Calculated properties

- Sr$_{3}$W$_{2}$N$_{6}$ (#139): DFT-r2SCAN unscreened intraband plasma energy 2.13 eV, minimum unscreened ħω_p over polarizations 0.07 eV, energy of the lowest-lying plasmon 0.77 eV, onset of interband transitions 1.04 eV, above-plasmon transparency window width 0.28 eV, α$_{s}$ (opaque sample) 71 %
- NiSbTe (#31): DFT-r2SCAN absorption cross section per particle volume (C$_{abs}$/V) for a small sphere immersed in water, 400 to 700 nm 12 μm²/μm³, absorption cross section per particle volume (C$_{abs}$/V) for a small sphere immersed in water, 700 to 1350 nm 5.3 μm²/μm³
- Hf$_{3}$Zr$_{3}$MnTe$_{2}$ (#189): DFT-r2SCAN magnitude of C$_{Q}$(Zr) 12.3 MHz, highest nuclear quadrupole resonance frequency of zirconium 3.65 MHz, electric field gradient V$_{zz}$ at Mn 0.16 ×10²¹ V/m², Mn quadrupolar asymmetry parameter η$_{Q}$ 0.00, magnitude of C$_{Q}$(Mn) 1.24 MHz, highest nuclear quadrupole resonance frequency of manganese 0.372 MHz
- C$_{20}$H$_{25}$NO$_{5}$ (#1): r2SCAN+rVV10 average partial charge on carbon by Bader partitioning 0.29 e, average partial charge on hydrogen by Bader partitioning 0.03 e, average partial charge on oxygen by Bader partitioning -1.11 e, average partial charge on nitrogen by Bader partitioning -1.08 e